V₂WMo (Fm-3m), at 6 GPa; LAK; average volume per atom 14.5 Å^3/atom
Li₂TaBiO₆ (R3), +1.5% biaxial strain in the (0001) plane; MS1; average volume per atom 11.3 Å^3/atom
HfSi₂C₃ (Imm2); SevenNet-0 (machine-learned potential); Hill shear modulus 71.04 GPa; E_Hill 190.6 GPa; polycrystalline Poisson's ratio ν (Hill average) 0.341; polycrystalline longitudinal elastic wave velocity vl 6.881 km/s; aggregate shear-wave velocity VS 3.378 km/s; θD from the mean sound velocity 492.9 K
BaLaCa₂Pt (P4/mmm); DFT-r2SCAN; ΔEf -0.51 eV atom⁻¹
BaLi₂Te₂ (I4/mmm); TM; hole eff. mass (directional harmonic avg.) 0.511 m0
Pb₄CdS₄Se (R3m); DD-RSH-CAM+SOC; theoretical E_gap 0.46 eV
Hg₂Mg₂Se₃Te (P-4m2), -0.8% biaxial strain in the (100) plane; PET-MAD-S 1.6 (machine-learned potential); strain energy per atom 0.773 meV atom⁻¹; average in-plane stress (tensile positive) -0.535 GPa
Ag₃Cu₂ (Fmmm); DFT-PBEsol; average volume per atom 14.6 Å^3/atom